MgHf<sub>3</sub>Pd<sub>12</sub> (space group P4/mmm, No. 123) / r2SCAN / formation energy -0.80 eV per atom
C28H28Br2N4O10Zn (space group P-1) / r2SCAN+rVV10 / formation energy -0.35 eV per atom
Ba<sub>8</sub>Bi<sub>4</sub>OF<sub>2</sub> (space group I4/mmm, No. 139) / r2SCAN+rVV10 / formation energy -2.05 eV per atom
LaNi<sub>2</sub>Pt (space group R-3m, No. 166) / r2SCAN / formation energy -0.54 eV per atom
BaRh<sub>2</sub>Ga<sub>3</sub> (space group Cmcm, No. 63) / r2SCAN / formation energy -0.72 eV per atom
HgH<sub>4</sub>Se (space group P-1, No. 2) / r2SCAN+rVV10 / formation energy 0.03 eV per atom
Y<sub>3</sub>Ga (space group Immm, No. 71) / r2SCAN / formation energy -0.33 eV per atom
YbIrSn (space group P-62m, No. 189) / r2SCAN / formation energy -0.76 eV per atom
Ce4Ge5Si2 (space group P2/m) / r2SCAN / formation energy -0.75 eV per atom
Mg30TiVO32 (space group P4/mmm) / r2SCAN+U / formation energy -2.99 eV per atom
LaSnH (space group Cmcm, No. 63) / r2SCAN / formation energy -0.83 eV per atom
Na<sub>3</sub>Tl<sub>3</sub>FeBr<sub>8</sub> (space group C2/m, No. 12) / r2SCAN+U+rVV10 / formation energy -1.23 eV per atom
C6H6Au2N4Sn (space group C2/c) / r2SCAN+rVV10 / formation energy 0.15 eV per atom
Ac<sub>3</sub>WO<sub>7</sub> (space group Cmcm, No. 63) / r2SCAN+U / formation energy -3.30 eV per atom
C<sub>11</sub>H<sub>8</sub>O<sub>3</sub> (space group P-1, No. 2) / r2SCAN+rVV10 / formation energy -0.22 eV per atom
Sr<sub>2</sub>AlGe<sub>3</sub> (space group Pnma, No. 62) / r2SCAN / formation energy -0.58 eV per atom
PbTiO<sub>3</sub> (space group P2/c, No. 13) / r2SCAN / formation energy -2.49 eV per atom [measured: PbTiO3 (distorted CaTiO3 type, P4mm): formation enthalpy -286.5 kcal/mol (298 K)]
Mn<sub>3</sub>InSb<sub>5</sub> (space group P6/mmm, No. 191) / r2SCAN / formation energy 0.00 eV per atom
CaNiAl5 (space group P4/mmm) / r2SCAN / formation energy -0.32 eV per atom
CsK2ScF6 (space group P21/c) / r2SCAN / formation energy -3.54 eV per atom
LaRh<sub>2</sub>Sn<sub>2</sub> (space group I4/mmm, No. 139) / r2SCAN / formation energy -0.75 eV per atom
Ca2(SO3)2·H2O (space group Pbcn) / r2SCAN / formation energy -2.02 eV per atom
Mn3CoB4 (space group Pm) / r2SCAN / formation energy -0.39 eV per atom
thallium uranium selenide (Tl3USe4) (space group P2/c, no. 13) / r2SCAN+rVV10 / formation energy -0.86 eV per atom